DFT results

a shorted capacitor of wurtzite Ga0.67Sc0.33N (0001) between C-ended TiC(111) electrodes, 8 cation planes thick, ordered alloy with zigzag chains of the rarer cation, rock-salt TiC strained to fit the film, single domain, planes counted from the interface that the polarization points away from | r2SCAN+rVV10 (remark: not checked against measurements; the electrode is strained by up to 6.3%; an electrode reconstructed; an interface reacted) | avg. cation Bader charge, cation plane no. 1: 1.61 e | avg. cation Bader charge, cation plane no. 2: 1.69 e | avg. cation Bader charge, cation plane no. 3: 1.69 e | avg. cation Bader charge, cation plane no. 4: 1.69 e | avg. cation Bader charge, cation plane no. 5: 1.70 e | avg. cation Bader charge, cation plane no. 6: 1.70 e
Co replacing Si at a (101) twin boundary in NiSi (MnP-type), solute coverage of 0.99 nm⁻² | r2SCAN meta-GGA (remark: a lower structure may exist) | minimum Co-Si distance: 2.32 Å | minimum Co-Ni distance: 2.34 Å | Bader charge of the Co solute: 0.08 e | grain boundary expansion relative to the clean boundary, measured along the boundary normal: 0.01 Å | Co solute magnetic moment: 1.53 μB
[Ti(C2O4)(H2O)4]+ in aqueous media, octahedral, doublet, ligand bound by 2 carboxyl O; ligand, in any protonation state: oxalate | B3LYP-D4/C-PCM with no outer waters | highest harmonic frequency: 3814 1/cm
excess helium atom in a-Ta36Si14N50, in one cell, at the most stable site, with nearby atoms N 2.28, N 2.34, N 2.46, Ta 2.74, Ta 3.01, Ta 3.28, Ta 3.39 Å away, without zero-point energy | r2SCAN meta-GGA (remark: not checked against measurements; a learned potential made the glass) | E_s at the lowest-energy site per atom, relative to gas-phase He: 0.67 eV
Mo(NH2)I4* → Mo(NH)I4* + H* on the Mo/N-terminated β-Mo2N(001) surface | r2SCAN+rVV10//rev-vdW-DF2 (remark: this method puts whole depositions too far uphill; close to its periodic image, so may depend on the cell's size; a pose with a barely broken bond is lower) | reaction energy E_rxn, non-interacting separate adsorbates: 0.37 eV
the reaction Si3H8* + Br* → SiH3SiH2SiH2* + HBr* on Si-terminated tetragonal MoSi2(112) precovered with 6.5 Br per nm², 1.24 nm² cell | RPBE//rev-vdW-DF2 (remark: not checked against measurements; the surface itself rearranges; the layer rearranges into a higher form than its reference, and a lower one may exist; the layer has a lower arrangement that the search missed) | reaction energy E_rxn, non-interacting separate adsorbates: 1.06 eV
reaction Cu(hfac)(cod)* + H* → Cu(cod)* + Hhfac* on Al-terminated θ-CuAl2(001) precovered with 13.7 H per nm², 1.83 nm² cell, Hhfac: hexafluoroacetylacetone (enol), cod: 1,5-cyclooctadiene, hfac: hexafluoroacetylacetonate | r2SCAN+rVV10//rev-vdW-DF2 (remark: the same calculation in rev-vdW-DF2 missed its lab check on clean surfaces' barriers; the surface itself rearranges; the layer rearranges into a higher form than its reference, and a lower one may exist; may include a further rebuilding of the surface; the clean surface was searched harder than the layer; only an estimate, as no saddle converged; it binds differently on the clean surface; the clean surface's cell may differ in width; the clean surface's value is doubtful) | transition-state destabilisation relative to the clean surface, both energies referenced to the gas (positive = less stable): 1.49 eV
zincblende AsGa, Si_Ga-V_Ga pair, -1 charge state, S = 1/2, symmetry close to C1 | PBEsol on HSE06 geometries | total spin population on the As atoms: 0.82 electrons | total spin population on the Ga atoms: 0.18 electrons | total spin population on the Si atoms: 0.00 electrons
zincblende SZn in F-43m, Mo_i | r2SCAN meta-GGA (remark: the spin is unsure; a lower state may be missing) | local magnetic moment on the Mo atom in charge state +1, within its PAW sphere: 0.80 μB
intact Si–O bond near the interface of monoclinic-phase HfO2(001) on amorphous SiO2, 0.6 Å into the amorphous SiO2 from interface 1, total charge 0, reaction: Si-O + a free H atom → Si• + H-O | HISS + transition-state theory with a kT/h prefactor (remark: one path at one site in one model; the bonds that change differ from those named; the path may cross electronic states; not checked against measurements) | log10 of the ZPE-corrected forward rate constant in s⁻¹ at 125 °C: 4.2 | log10 of the ZPE-corrected forward rate constant in s⁻¹ at 400 °C: 8.0 | log10(k_reverse [s⁻¹]) at 125 °C, incl. ZPE: 10.6 | log10(k_reverse [s⁻¹]) at 400 °C, incl. ZPE: 11.8
parallel bilayer of Bi2Te3 in AbCaB CaBcA stacking, site order: bottom to top, uppercase = anion | r2SCAN+rVV10 (remark: not checked against measurements) | calculated bandgap energy: 0.90 eV
B1 MgO, Nb_Mg, N↑ − N↓ equivalent to 0 μB at q = +3 and 1 μB at q = +2 | r2SCAN meta-GGA (remark: such values missed their lab check) | FWHM at 0 K of the luminescence from electron capture by a centre of charge +3: 0.71 eV